1. InCr₂B₂ [Cmmm], [010] axis strained uniaxially by +1.5%: DFT-HSE06 DOS near E_F (about ±0.2 eV) 0.496 states/eV per atom, strain energy per atom 1.527 meV atom⁻¹, uniaxial stress (+ tensile, − compressive) 3.126 GPa
2. SnHfO₄ [Cmmm]: EV93 computed band-gap energy 2.82 eV